First-principles data

crystal & space group & case & theory & remark & result \\
\hline
Br2 Cl4 Pd1 Tl2 & I4/mmm, tetragonal & - & SG4 & - & orientationally averaged effective hole mass (harmonic average) 1.077 mₑ \\
Co1 Ni3 Ru2 & P3m1, trigonal & (11-20) slab, 7.8 Å slab & hybrid DFT (HSE06) & doubtful: the cells may be in different spin or electronic states, so their differences needn't come from the stated change & net spin moment 1.0 μB/atom \\
In3Sn3Se8 & R-3m & neutral Sn-on-Se antisite (next to 2 In and 2 Sn), 28-atom cell, from the pure elements & r2SCAN+D3(BJ) & doubtful: it includes the strain energy of another functional's geometry & defect formation energy 0.3 eV \\
Ga4 S1 Se1 Si2 & I-4, tetragonal & - & hybrid DFT (HSE06) & - & G$_{VRH}$ 38.98 GPa; Hill Young's modulus E$_{H}$ 97.89 GPa; formation energy referenced to the I-42d phases of Ga$_{2}$SiS and Ga$_{2}$SiSe 3.029 meV/atom; Poisson's ratio ν$_{H}$ in the Hill approximation 0.256; speed of sound (longitudinal, polycrystalline) 5.367 km s⁻¹; isotropic aggregate V$_{S}$ 3.075 km s⁻¹ \\
S3 Se4 Te1 Zn8 & Pm, monoclinic & neutral Zn vacancy (site 8 of 8), calculated in a cell of 32 atoms & DFT (r2SCAN) & - & average outward relaxation of the first-neighbor shell around the defect -0.107 Å; max. displacement of host atoms 0.142 Å \\
ordered Zr$_{2.5}$Ti$_{0.5}$Si$_{2}$ & P4/m, tetragonal & - & PET-OMAD-S (machine-learned potential) & - & formation energy -0.9 eV/atom \\
ordered Zr$_{0.5}$Ti$_{0.5}$Se$_{2}$ & C2/m, monoclinic & neutral Se vacancy (next to 2 Ti and 1 Zr), calculated in a cell of 36 atoms & r2SCAN+D3(BJ) & - & average outward relaxation of the first-neighbor shell around the defect 0.380 Å; max. displacement of host atoms 0.400 Å \\
Au4 La3 Sn2 & C2/m, monoclinic & (010) slab, 7.0 Å slab & DFT (r2SCAN) & - & surface energy 1.1 J m-2 \\